Formula	Case	Functional	Remark	Result
Ga2O3 in the amorphous phase	O vacancy holding one H (charge 0; as H on metal; the missing O was bonded to 3 Ga; nearest metals Ga at 1.8 Å, Ga at 2.3 Å, Ga at 2.8 Å, Ga at 3.1 Å and Ga at 3.6 Å)	LAK on r²SCAN geometries	not checked against measurements; a learned potential made the glass; this form is never the stable one in HSE06	standard deviation of the whole ESR pattern from In, Ga and H hyperfine splittings 156.3 mT; standard deviation of the whole ESR pattern from In, Ga and H hyperfine splittings (without the nucleus that adds most) 10.1 mT; participation ratio of the spin (as a share of a cell of about 180 atoms) 0.022
amorphous 1:1:2 indium-gallium-zinc oxide	O vacancy holding one H (charge 0; as H on metal; the missing O was bonded to 2 In and 2 Zn; nearest metals In at 2.0 Å, Zn at 2.1 Å, In at 2.2 Å, Zn at 2.2 Å and Zn at 3.5 Å)	HSE06 on r²SCAN geometries	not checked against measurements; a learned potential made the glass; this form is never the stable one in HSE06	standard deviation of the whole ESR pattern from In, Ga and H hyperfine splittings 619.9 mT; standard deviation of the whole ESR pattern from In, Ga and H hyperfine splittings (without the nucleus that adds most) 25.7 mT; participation ratio of the spin (as a share of a cell of about 160 atoms) 0.027
amorphous 1:3:6 indium-gallium-zinc oxide	O vacancy holding one H (charge 0; as H on metal; the missing O was bonded to 1 In, 1 Ga and 2 Zn; nearest metals Ga at 1.9 Å, Zn at 2.0 Å, Zn at 2.3 Å, In at 2.8 Å and Ga at 3.6 Å)	HSE06 on r²SCAN geometries	not checked against measurements; a learned potential made the glass; it may ionize in a larger cell; this form is never the stable one in HSE06	standard deviation of the whole ESR pattern from In, Ga and H hyperfine splittings 642.7 mT; standard deviation of the whole ESR pattern from In, Ga and H hyperfine splittings (without the nucleus that adds most) 6.6 mT; participation ratio of the spin (as a share of a cell of about 150 atoms) 0.029
amorphous InGaZnO4 cooled from the melt at 3 K/ps	O vacancy holding one H (charge 0; with one electron trapped on metals)	HSE06 on r²SCAN geometries	not checked against measurements; a learned potential made the glass; such forms are almost never the stable ones; most sites may ionize in a larger cell; some sites aren't minima in HSE06; some sites have a separate and much higher structure than the next lower charge's	standard deviation of the whole ESR pattern from In, Ga and H hyperfine splittings (mean over 13 sites) 224.6 mT; standard deviation of the whole ESR pattern from In, Ga and H hyperfine splittings (lowest of 13 sites) 65.9 mT; standard deviation of the whole ESR pattern from In, Ga and H hyperfine splittings (highest of 13 sites) 765.1 mT; scatter (1σ) of the standard deviation of the whole ESR pattern from In, Ga and H hyperfine splittings (over 13 sites) 189.4 mT
a-GaZnO (Ga:Zn = 2:1)	O vacancy (charge +1; the missing O was bonded to 2 Ga and 1 Zn; nearest metals Ga at 1.9 Å, Zn at 2.5 Å, Zn at 2.9 Å, Ga at 3.2 Å and Ga at 3.5 Å)	HSE06 on r²SCAN geometries	not checked against measurements; a learned potential made the glass; this form is never the stable one in HSE06	standard deviation of the whole ESR pattern from In, Ga and H hyperfine splittings 114.6 mT; standard deviation of the whole ESR pattern from In, Ga and H hyperfine splittings (without the nucleus that adds most) 9.8 mT; participation ratio of the spin (as a share of a cell of about 170 atoms) 0.024
a-GaZnO (Ga:Zn = 1:2)	O vacancy holding one H (charge 0; as H on metal; the missing O was bonded to 2 Ga and 1 Zn; nearest metals Zn at 1.6 Å, Ga at 1.9 Å, Ga at 2.1 Å, Zn at 3.1 Å and Zn at 3.5 Å)	LAK on r²SCAN geometries	not checked against measurements; a learned potential made the glass; this form is never the stable one in HSE06	standard deviation of the whole ESR pattern from In, Ga and H hyperfine splittings 85.6 mT; standard deviation of the whole ESR pattern from In, Ga and H hyperfine splittings (without the nucleus that adds most) 5.1 mT; participation ratio of the spin (as a share of a cell of about 160 atoms) 0.040
amorphous Ga-Zn oxide (Ga:Zn = 1:1)	O vacancy with one H 2.5 Å away (charge 0; as H on metal; the missing O was bonded to 1 Ga and 2 Zn; the metals nearest to the vacant site are Ga at 1.6 Å, Zn at 1.7 Å, Zn at 2.3 Å, Ga at 3.2 Å and Ga at 3.4 Å)	LAK on r²SCAN geometries	not checked against measurements; a learned potential made the glass; this form is never the stable one in HSE06	standard deviation of the whole ESR pattern from In, Ga and H hyperfine splittings 27.9 mT; standard deviation of the whole ESR pattern from In, Ga and H hyperfine splittings (without the nucleus that adds most) 2.8 mT; participation ratio of the spin (as a share of a cell of about 160 atoms) 0.043
amorphous 1:3:2 indium-gallium-zinc oxide	O vacancy (charge +1; the missing O was bonded to 3 Ga; nearest metals Ga at 2.1 Å, Ga at 2.5 Å, Ga at 2.6 Å, Zn at 2.7 Å and Ga at 3.5 Å)	HSE06 on r²SCAN geometries	not checked against measurements; a learned potential made the glass; this form is never the stable one in HSE06	standard deviation of the whole ESR pattern from In, Ga and H hyperfine splittings 82.2 mT; standard deviation of the whole ESR pattern from In, Ga and H hyperfine splittings (without the nucleus that adds most) 21.2 mT; participation ratio of the spin (as a share of a cell of about 170 atoms) 0.039
amorphous 4:1:1 indium-gallium-zinc oxide	O vacancy with one H 2.0 Å away (charge 0; as H on metal; the missing O was bonded to 3 In and 1 Zn; the metals nearest to the vacant site are In at 1.9 Å, Ga at 1.9 Å, In at 2.5 Å, In at 3.0 Å and Zn at 3.0 Å)	LAK on r²SCAN geometries	not checked against measurements; a learned potential made the glass; the structure isn't a minimum in HSE06; it may ionize in a larger cell; this form is never the stable one in HSE06	standard deviation of the whole ESR pattern from In, Ga and H hyperfine splittings 127.5 mT; standard deviation of the whole ESR pattern from In, Ga and H hyperfine splittings (without the nucleus that adds most) 47.6 mT; participation ratio of the spin (as a share of a cell of about 170 atoms) 0.052
amorphous In-Ga oxide (In:Ga = 1:1)	O vacancy (charge +1)	DFT (r2SCAN)	not checked against measurements; a learned potential made the glass; such forms are almost never the stable ones; some sites may ionize in a larger cell; some sites aren't minima in HSE06	standard deviation of the whole ESR pattern from In, Ga and H hyperfine splittings (mean over 27 sites) 220.6 mT; standard deviation of the whole ESR pattern from In, Ga and H hyperfine splittings (lowest of 27 sites) 48.5 mT; standard deviation of the whole ESR pattern from In, Ga and H hyperfine splittings (highest of 27 sites) 784.3 mT; scatter (1σ) of the standard deviation of the whole ESR pattern from In, Ga and H hyperfine splittings (over 27 sites) 194.9 mT
amorphous In-Ga-Zn oxide (In:Ga:Zn = 2:1:3)	O vacancy with one H 3.5 Å away (charge 0; as H on metal; the missing O was bonded to 1 Ga and 3 Zn; the metals nearest to the vacant site are Zn at 1.6 Å, Zn at 2.0 Å, Zn at 2.0 Å, Zn at 2.2 Å and Zn at 3.2 Å)	HSE06 on r²SCAN geometries	not checked against measurements; a learned potential made the glass; this form is never the stable one in HSE06	standard deviation of the whole ESR pattern from In, Ga and H hyperfine splittings 19.1 mT; standard deviation of the whole ESR pattern from In, Ga and H hyperfine splittings (without the nucleus that adds most) 16.3 mT; participation ratio of the spin (as a share of a cell of about 160 atoms) 0.067
a-InGaO (In:Ga = 1:2)	O vacancy holding one H (charge 0; as H on metal; the missing O was bonded to 1 In and 2 Ga; nearest metals Ga at 1.8 Å, Ga at 1.9 Å, In at 2.5 Å, In at 3.3 Å and Ga at 3.4 Å)	HSE06 on r²SCAN geometries	not checked against measurements; a learned potential made the glass; this form is never the stable one in HSE06	standard deviation of the whole ESR pattern from In, Ga and H hyperfine splittings 118.0 mT; standard deviation of the whole ESR pattern from In, Ga and H hyperfine splittings (without the nucleus that adds most) 74.8 mT; participation ratio of the spin (as a share of a cell of about 180 atoms) 0.039
a-GaZnO (Ga:Zn = 5:1)	O vacancy (charge +1; the missing O was bonded to 3 Ga; nearest metals Ga at 1.5 Å, Ga at 1.7 Å, Ga at 3.0 Å, Ga at 3.2 Å and Ga at 3.6 Å)	DFT (r2SCAN)	not checked against measurements; a learned potential made the glass; this form is never the stable one in HSE06	standard deviation of the whole ESR pattern from In, Ga and H hyperfine splittings 52.3 mT; standard deviation of the whole ESR pattern from In, Ga and H hyperfine splittings (without the nucleus that adds most) 30.9 mT; participation ratio of the spin (as a share of a cell of about 170 atoms) 0.046